Computed values

DFT (PBEsol) run on LaRhPdSbAs (P4/nmm) finished: D(E) averaged from about 0.2 eV below to about 0.2 eV above EF = 0.440 states/eV per atom, polycrystalline shear modulus in the Voigt-Reuss-Hill approximation = 41.29 GPa, isotropic Young's modulus in the Voigt–Reuss–Hill (VRH) scheme = 111.8 GPa, single-crystal elastic constant C11 = 190.9 GPa, single-crystal elastic constant C12 = 87.17 GPa, single-crystal elastic constant C13 = 100.3 GPa
DFT-LDA run on MnCoTe2 (P-4m2), 2D form, 1L nanosheet finished: D(E) averaged from about 0.2 eV below to about 0.2 eV above EF = 0.964 states/eV per atom
r2SCAN+SOC run on YZn2Ga2 (100) surface (P4/nmm), 4.1 Å slab (remark: doubtful) finished: D(E) averaged from about 0.2 eV below to about 0.2 eV above EF = 0.390 states/eV per atom
vdW-DF-cx run on Nb2Ru3In (110) surface (P4/mmm), 6.7 Å slab finished: D(E) averaged from about 0.2 eV below to about 0.2 eV above EF = 0.680 states/eV per atom
HSE06+D3(BJ) run on Nb3Se2 (I4/mmm) finished: D(E) averaged from about 0.2 eV below to about 0.2 eV above EF = 0.326 states/eV per atom
HSE12s run on RhNi4 (110) surface (I4/mmm), 3.6 Å slab (remark: doubtful: the run may have ended in a false, metastable or unconverged electronic or spin state) finished: D(E) averaged from about 0.2 eV below to about 0.2 eV above EF = 0.212 states/eV per atom, spin polarisation near the Fermi level = -11.50 %, maximum atom-resolved spin moment = 1.572 μ_B
HSE06 hybrid DFT run on Y3PdZn3Ge2 (10-10) surface (P-62m), 5.9 Å slab finished: D(E) averaged from about 0.2 eV below to about 0.2 eV above EF = 0.443 states/eV per atom
HSE06 hybrid DFT run on PtCu2Al (110) surface (F-43m), 6.3 Å slab (remark: doubtful) finished: D(E) averaged from about 0.2 eV below to about 0.2 eV above EF = 0.356 states/eV per atom
rVV10 run on CeAl, film with its surfaces parallel to the (110) planes, thickness ≈ 9 Å, Y substituted for the outermost Ce finished: D(E) averaged from about 0.2 eV below to about 0.2 eV above EF = 2.304 states/eV per atom, spin polarisation near the Fermi level = 43.76 %, maximum atom-resolved spin moment = 0.714 μ_B
HSE06 hybrid DFT run on Sc5NiAg4 (110) surface (P4/mmm), 6.9 Å slab finished: D(E) averaged from about 0.2 eV below to about 0.2 eV above EF = 0.745 states/eV per atom
HSE06 hybrid DFT run on Ti2MnTe6 (C2/m) finished: D(E) averaged from about 0.2 eV below to about 0.2 eV above EF = 0.275 states/eV per atom, spin polarisation near the Fermi level = 48.97 %, maximum atom-resolved spin moment = 4.050 μ_B
r2SCAN meta-GGA run on tetrataenite (FeNi), (110) face, 10.5 Å slab finished: D(E) averaged from about 0.2 eV below to about 0.2 eV above EF = 0.767 states/eV per atom, maximum atom-resolved spin moment = 3.162 μ_B